First-principles data

Q: What does PBEsol give for Cd2HgZnS4 (Cm) (remark: without LO-TO splitting)?
A: The top zone-centre optical mode is 312 cm⁻¹.